Simulation summary

Calculations on an ordered monolayer of the carboxylic acid C9H18O2 (R-COOH → RCOO* + H*, R = octyl, H* on a surface anion) on bare hexagonal La2O3(0001) (2.99 molecules per nm², 2 per cell) with rev-vdW-DF2 (remark: this kind of calculation missed its lab check; includes a rearrangement of the surface) yield a ML thickness (top atom of uncoated substrate to top atom of film, leaving out H) of 7.7 Å.

Calculations on the gas-phase protolysis SiCl2(CH3)2 + HCl → SiCl3CH3 + CH4 with r2SCAN-D4//ωB97X-D3(BJ) (remark: the same calculation in ωB97M-V missed its lab check on activation energies) yield a ΔH‡ (298 K, singlet path, vs. separated reactants) of 166.7 kJ mol⁻¹.

Calculations on interstitial O at the Σ5 (210)[001] symmetric tilt grain boundary in L12 Al3Sc (one solute atom per 1.12 nm²) with RPBE (remark: not checked against measurements) yield a solute-induced change in the work of separation per solute atom in the Rice-Wang model, lowest-energy site on either fracture surface (negative = embrittling) of -1.02 eV.

Calculations on the reaction NHN* → NH* + N* on Pt(111) with harmonic transition-state theory on optB88-vdW//rev-vdW-DF2 (remark: the same calculation in rev-vdW-DF2 missed its lab check on barriers) yield a log10 of the forward rate constant in s⁻¹ at 200 °C of -6.5, a log10 of the forward rate constant in s⁻¹ at 300 °C of -3.1, a log10 of the forward rate constant in s⁻¹ at 400 °C of -0.7 and a log10 of the reverse rate constant in s⁻¹ at 300 °C, per site at unit coverages of -8.1.

With r²SCAN, we obtain for hexagonal V2AlC (vanadium aluminum carbide) (P63/mmc) (MAX phase, tensile loading along [10-10] under uniaxial-stress conditions) a length of the most stretched V–C bond at 12.5% tensile strain of 2.172 Å, a length of the most stretched V–C bond at 15% tensile strain of 2.221 Å, a length of the most stretched V–C bond at 17.5% tensile strain of 2.268 Å, a length of the most stretched V–C bond at 20% tensile strain of 2.319 Å, a length of the most stretched V–C bond at 22.5% tensile strain of 2.361 Å and a length of the most stretched V–C bond at 25% tensile strain of 2.408 Å.

Calculations on a Ga atom (bonded to 5 O at 1.81 to 2.24 Å) in amorphous mixed oxide of indium, gallium and zinc in the atomic proportions 2:1:3 (defect-free, melt-quenched sample 5) with r²SCAN (remark: such values missed their lab check; a learned potential made the glass) yield a C_Q (e²qQ/h) of ⁷¹Ga of -28.6 MHz and a quadrupolar asymmetry of 0.80.

Calculations on Sr on Hf's site next to interstitial Cu in monoclinic HfO2 (P21/c) (charge -1, atom: Cu with 5 O at 1.95 to 2.53 Å and 3 Hf at 2.49 to 2.78 Å, part of the defect) with HSE06 ΔSCF on r2SCAN geometries (remark: such values missed their lab check, which had only other elements) yield a Cu 2p XPS chemical shift vs. Cu on the Hf site (q = -3) of 2.65 eV.

With r2SCAN with HSE06 band edges, we obtain for a W interstitial defect (W_i) in cubic GaAl3P4 (P-43m) (ordered compound, μi set to the pure elements) (remark: a lower state may be missing; not checked against measurements) a formation energy (EF = Eg/2) of 4.14 eV and a ground-state defect charge for EF − EV = Eg/2 of 1 e.

With rev-vdW-DF2, we obtain for ruthenium incorporated at one Al lattice site 5.7 Å beneath the NiAl(100) surface (Al-terminated) (remark: this method missed its lab check on pure metals; the clean slab may be magnetic) an E_f(Ru_Al) with respect to solid Ru and Al of 2.08 eV.

With ωB97M-V//ωB97X-D3(BJ), we obtain for a ligand-exchange intermediate for TaI5(g) + BCl3(g) → TaClI4(g) + BCl2I(g) (2S+1 = 1, both reactant-side and product-side bonds present) (remark: not checked against measurements) a H − H(separated reactants) at 298 K of 4.9 kJ mol⁻¹.

Calculations on niobium replacing silicon at the Shockley partial of 90° character in cubic Si (silicon) (Fd-3m) (Burgers vector 1/6⟨112⟩, line along ⟨110⟩, glide plane (111), core structure: glide set, with the single-period reconstruction, one defect per 15.4 Å of line) with HSE06 on r2SCAN geometries (remark: the same calculation in r2SCAN missed its lab check) yield a segregation energy to the dislocation with EF at VBM + 0.1 eV, sign chosen so that positive means attraction of 1.81 eV and a segregation energy to the dislocation with EF at VBM + 0.98 eV, sign chosen so that positive means attraction of 1.94 eV.

Calculations on an O atom (bonded to 2 In and 2 Ga; 2.82 Å from the defect) at interstitial H (charge +1; as a hydroxyl; nearest metals In at 2.5 Å, Ga at 2.5 Å, In at 2.6 Å, In at 2.7 Å and Zn at 2.8 Å) in amorphous In-Ga-Zn oxide (In:Ga:Zn = 3:1:2) with r²SCAN (remark: such values missed their lab check; a learned potential made the glass) yield a NQCC C_Q for ¹⁷O of -1.76 MHz and a quadrupolar asymmetry of 0.77.

With ωB97X-D3(BJ), we obtain for the gas-phase ligand exchange PtF6 + SiH3N(CH3)2 → Pt(N(CH3)2)F5 + SiH3F an internuclear separation of the reacting Pt–F bond in the first reactant of 1.82 Å, a Mayer bond order in reactant 1 of the Pt–F bond involved in the reaction of 0.93, an atomic charge of Pt in the first reactant from Hirshfeld population analysis of 1.05 e, a length of the reacting Si–N bond in the second reactant of 1.72 Å, a Mayer bond order in reactant 2 of the Si–N bond involved in the reaction of 1.11 and a Hirshfeld charge on Si in the second reactant of 0.34 e.

Calculations on Ca replacing Te (Ca_Te) in paratellurite (tellurium dioxide) with r²SCAN yield a Bader charge of the Ca atom in charge state 0 of 1.67 e and a Bader charge of the Ca atom in charge state -2 of 1.64 e.

With HSE06 on r2SCAN geometries, we obtain for BAs (F-43m) with Ge on 1.56% of the B sites (5.7×10²⁰ cm⁻³) (periodic array of neutral dopants, at the undoped r2SCAN lattice, no spin-orbit coupling) (remark: not checked against measurements) a free-electron-to-donor ratio n/ND of 1 and a theoretical host bandgap before doping of 1.826 eV.

With DD-PBE0 on HSE06 geometries, we obtain for Pt replacing Al (Pt_Al) in alpha-aluminum oxide (charge 0, spin 1/2, about C1 symmetry, nucleus: Al with 6 O at 1.84 to 1.99 Å, 2.81 Å from the atom with the most spin) a ²⁷Al quadrupolar coupling constant of 1.77 MHz and a ∫(ρ↑ − ρ↓) dV over the atom's Voronoi cell of -0.003 electrons.

Calculations on Ga on Al's site next to Y on Al's site in wurtzite AlN (P63mc) (charge 0) with r²SCAN yield an atoms-in-molecules (AIM) charge of one nitrogen atom 4.3 Å from the defect's center of -2.41 e, a q_Bader(Al) averaged over 4 atoms 4.5 Å from the defect center of 2.41 e, an atoms-in-molecules (AIM) charge of one aluminum atom 5.6 Å from the defect's center of 2.41 e and an atoms-in-molecules (AIM) charge of one aluminum atom 6.2 Å from the defect's center of 2.41 e.

With RPBE on r2SCAN+rVV10 geometries, we obtain for single Pb atom on freestanding 1T-SnS2 monolayer with one S vacancy in the top S layer (remark: the same calculation in r2SCAN+rVV10 missed its lab check) a −ΔE_ads at the most stable site, relative to the free atom of 2.64 eV, a transition-state energy for penetration relative to the free atom of -1.75 eV, a most favourable site energy, adatom on the perfect sheet taken as zero of -0.80 eV and a transition-state energy for passing through the sheet, relative to an adatom on the pristine sheet of 0.09 eV.

With LAK on r2SCAN geometries, we obtain for an H atom (neighbours Ga at 1.79 Å (which has 3 O), In at 1.92 Å (4 O); nearest O at 2.75 and 2.82 Å) at an O vacancy holding one H (charge 0; as H on metal; the missing O was bonded to 1 In, 1 Ga and 1 Zn; nearest metals In at 2.0 Å, Zn at 2.2 Å, Ga at 2.4 Å, Zn at 3.1 Å and Zn at 3.2 Å) in amorphous In-Ga-Zn oxide (In:Ga:Zn = 1:1:2) (remark: not checked against measurements; a learned potential made the glass; it may ionize in a larger cell; this form is never the stable one in HSE06) an isotropic ¹H HFCC of 0.9 MHz, a principal ¹H hyperfine coupling constant of least magnitude of -8.0 MHz, a middle eigenvalue of the ¹H hyperfine matrix (ordered by magnitude) of -9.3 MHz and a ¹H A-tensor principal value (largest by absolute value) of 19.9 MHz.

With RPBE, we obtain for the bcc-Mo Σ17(530)[001] STGB (solute: Mn) (solute concentration per unit boundary area: 1.15 nm⁻²) (remark: the same calculation in r2SCAN missed its lab check) an impurity segregation energy at its preferred segregation site, relative to its preferred site in bulk molybdenum (negative if bound) of -0.51 eV.

Calculations on an I interstitial defect (I_i) in orthorhombic TiSi (titanium monosilicide) (Pnma) (alternative low-energy site, I kicks out a host Si atom and occupies its site, coordinated by 7 Ti and 3 Si, 0.24 Å from the nearest ideal Si position, with host Si displaced off-lattice) with r²SCAN (remark: not checked against measurements; the lowest interstitial has a host atom off its site, which may take a high barrier to reach; the small cell strains the interstitial, raising its energy) yield a ΔE without ZPE vs. the lowest-energy r2SCAN site (I next to 7 Ti and 4 Si, host Si off-lattice) of 0.12 eV.

Calculations on O migration by the interstitial mechanism in ZrB2 (P6/mmm) (in the fastest direction, within the (001) plane, under 1 bar each of H2O and H2, as if the solution stayed dilute and no compound formed) with r2SCAN+rVV10 + harmonic transition-state theory on rescaled r2SCAN geometries and vibrations (remark: not checked against measurements) yield a common logarithm of the permeability coefficient in atoms per metre per second at 100 °C of -42.0, a common logarithm of the permeability coefficient in atoms per metre per second at 400 °C of -14.5 and a common logarithm of the permeability coefficient in atoms per metre per second at 800 °C of -1.4.

With LAK on r2SCAN geometries, we obtain for a Zn atom (bonded to 3 O; to 4 O without the defect; 2.38 Å from the defect) at an O vacancy holding one H (charge +1; as H on metal; the missing O was bonded to 4 Zn; nearest metals Zn at 1.7 Å, Zn at 1.9 Å, Zn at 2.1 Å, Zn at 2.4 Å and Zn at 3.4 Å) in a-GaZnO (Ga:Zn = 1:2) (remark: such values missed their lab check; a learned potential made the glass) a nuclear quadrupole coupling constant C_Q of ⁶⁷Zn of 47.4 MHz.

Calculations on Ge replacing Y next to F replacing O (Ge_Y–F_O) in cubic yttria (charge -1, spin 1/2, on the Y site with 6 O at a mean 2.28 Å, about C1 symmetry, nucleus: Ge with 2 O at 1.89 to 1.92 Å, part of the defect and with the most spin) with DD-PBE0 on HSE06 geometries yield an e²qQ/h of ⁷³Ge of -44.6 MHz and a ∫(ρ↑ − ρ↓) dV over the atom's Voronoi cell of 0.542 electrons.